the aqueous cleavage of the Hf-O bond of Hf(OH)3-OTi(OH)3 (a cluster model of doped or mixed HfO2) by HCl, 3 further explicit waters, etchant at 1 mol/L, its parts already together, a path on which the metal first binds the new group
functional: LC-ωPBE-D3(BJ)/SMD//B3LYP-D4
remark: this method missed its lab check; includes the metal's uptake of water; the metal may hold too few waters; forms with a further bridge, which can be much lower, were left out
Gibbs energy of the reactant complex relative to the separated reactants (25 °C): -89.4 kJ/mol
Gibbs energy of the first transition state relative to the separated reactants (Hf-Cl forms, 25 °C): -50.4 kJ/mol
Gibbs energy of the first intermediate relative to the separated reactants (with the bond whole and a new group other than water on the metal, 25 °C): -88.0 kJ/mol
Gibbs energy of the second transition state relative to the separated reactants (H transfer, 25 °C): -43.9 kJ/mol
Gibbs energy of the second intermediate relative to the separated reactants (with the bond whole and a new group other than water on the metal, 25 °C): -65.3 kJ/mol
Gibbs energy of the third transition state relative to the separated reactants (Hf-O breaks, 25 °C): -11.3 kJ/mol

wurtzite CdSe, Ru_{Cd}
functional: DD-RSH-CAM
remark: spin-orbit coupling matters here, and is left out; less sure for a partly filled d or f shell; a charge may not be stable
transition level above valence band (+2/+1): 0.18 eV
transition level below conduction band (+2/+1): 1.92 eV

amorphous InGaO_x (In/Ga = 3/1), In atom (bonded to 6 O; 3.54 Å from the defect) at interstitial H (charge -1; as a hydroxyl; nearest metals In at 2.6 Å, In at 2.6 Å, In at 2.7 Å, Ga at 2.8 Å and Ga at 2.9 Å)
functional: r2SCAN
remark: not checked against measurements; a learned potential made the glass; it may ionize in a larger cell; metals trap two of the electrons, and in HSE06 such forms are almost never as stable as charge +1; without the cell's charged background, about 0.2 eV higher per unit of positive charge; with the core hole its sign may differ
initial-state In 1s binding-energy shift (relative to its element's mean in the defect-free film): 0.41 eV
initial-state In 1s binding-energy shift (relative to the same atom without the defect): 0.23 eV

cubic Al3Sc (No. 221), migration of the argon interstitial, stable configuration: substitutional Ar plus the Al it ejects, evaluated at the highest-energy saddle for three-dimensional diffusion, 3 Al and 2 Sc around Ar, host Al shifted out of lattice positions
functional: r2SCAN
vibrational energy ħω of Ar in the fixed host (lower of two modes across the path): 33 meV
vibrational energy ħω of Ar in the fixed host (higher of two modes across the path): 37 meV

gaseous TaF5(NH3), name: amminepentafluorotantalum
functional: ωB97X-D3(BJ)
zero-point energy: 1.373 eV

ligand-exchange pathway from Rh(CH2CHCH2)3 + SiH2I2 to Rh(CH2CHCH2)2I + SiH2ICH2CHCH2 in the gas phase
functional: transition-state theory with Eckart tunneling on ωB97M-V//ωB97X-D3(BJ)
remark: not checked against measurements
log10 of the reaction probability per collision (100 °C, high-pressure limit): -9.5
log10 of the reaction probability per collision (200 °C, high-pressure limit): -8.9
log10 of the reaction probability per collision (300 °C, high-pressure limit): -8.5
log10 of the reaction probability per collision (400 °C, high-pressure limit): -8.2

clean Mo(110) surface, reaction MoCl5 → MoCl4* + Cl* at a full inhibitor layer of aniline (bound by aniline → C6H6N* + ½ H2; 2.6 per nm²), less one molecule per cell,, 1.54 nm² supercell
functional: rev-vdW-DF2//r2SCAN+rVV10
remark: not checked against measurements
reaction energy (from the separated reactants to the adsorbed products): -5.87 eV

reaction of the HF2⁻ anion with Si(NH2)3–N(CH3)2 (model compound for SiCN) that cleaves the Si–N linkage in water, 1 M etchant, 3 more waters treated explicitly, associative channel
functional: r2SCAN-D4/SMD//B3LYP-D4
remark: this method missed its lab check
Gibbs energy of the reactant complex relative to the separated reactants (25 °C): -3.7 kJ/mol
Gibbs energy of the first transition state relative to the separated reactants (Si-F forms, 25 °C): 16.5 kJ/mol
Gibbs energy of the intermediate relative to the separated reactants (adduct, 25 °C): -34.1 kJ/mol
Gibbs energy of the second transition state relative to the separated reactants (Si-N breaks, 25 °C): -19.4 kJ/mol
Gibbs energy of the product complex relative to the separated reactants (25 °C): -47.0 kJ/mol

silver incorporated at one Si lattice site 2.5 Å beneath the Si-terminated (112) surface of WSi2 (tetragonal)
functional: r2SCAN+rVV10 on rescaled rev-vdW-DF2 geometries
remark: the same calculation in rev-vdW-DF2 missed its lab check on pure metals
substitution energy (Ag taken from solid Ag, Si returned to solid Si): 3.02 eV
segregation energy (from the like site 4.4 Å deep, negative if this site is favored): -0.14 eV

amorphous SiN:H network in which H makes up 20% of the atoms (Si44N62H26 cell), reaction Si-N + CH3OH → Si-OCH3 + H-N of one molecule with one Si-N bond, for one typical Si–N bond of length 1.74 Å, Si bound to 1 H and 3 N, departing N bound to 3 Si, Si–N–Si angles of 111° and 126° to this bond
functional: r2SCAN+rVV10
remark: the glass is a bond-switching model
zero-point correction to the energy of the molecule beside the bond before it reacts (relative to the free gas and the empty glass): 0.15 eV

pristine amorphous Al2O3 surface, reaction Al* + WCl6(g) → [1 W in Al's place, with 3 Cl adsorbed]* + AlCl3(g) at a top Al atom (originally bonded to 3 O), 1.11 nm² surface cell
functional: ωB97M-V//r2SCAN+rVV10
remark: not checked against measurements; one patch of a glass that a learned potential made
reaction energy of the conversion: -3.06 eV

amorphous InGaZnO4 (a-InGaZnO4), Ga atom (bonded to 4 O; to 6 O without the defect; 2.34 Å from the defect) at an O vacancy (charge +2; the missing O was bonded to 3 In and 1 Ga; nearest metals In at 2.1 Å, Ga at 2.3 Å, In at 2.5 Å, In at 3.0 Å and Ga at 3.3 Å)
functional: HSE06 on r2SCAN geometries
remark: such values missed their lab check; a learned potential made the glass; includes a lasting rearrangement of the glass
quadrupole coupling C_Q of ⁷¹Ga: -21.1 MHz